Simulation summary

Within r²SCAN+rVV10, a-LaNbZrOx (La:Nb:Zr = 42:32:26) (remark: a learned potential made the glass) is found to have a mass density ρm of 5.518 g/cm³, an elastic modulus (E) of 86.4 GPa, a mean cation coordination number of 6.47, an average bond length of 2.262 Å and a ΔEf of -3.47 eV atom⁻¹. a-Si-Al-Ca-O-N (cation ratio Si:Al:Ca = 68:19:13, N/(N+O) = 0.4) was studied in DFT (r2SCAN) (remark: a learned potential made the glass), where its static relative permittivity εr equals 7.99.